With r2SCAN+rVV10, we obtain for the etch step *Ta + *OH + HF(g) + H2O(g) → *Ta-F + H2O(g) + H2O(g) (HF turning OH into H2O, with H2O as the proton's relay) on amorphous Ta2O5 surface bearing 4.7 OH per square nanometer (at a site with one Ta that starts bonded to O at 1.88, O at 1.89, O at 1.90, O at 1.91 and O at 2.05 Å, 1.27 nm² cell) (remark: one patch of a glass that a learned potential made; the surface is metastable, as it has a lower form) a Δμ_⊥ per cell (outward positive, post-step minus pre-step surface, any gas product gone) of -0.29 e Å.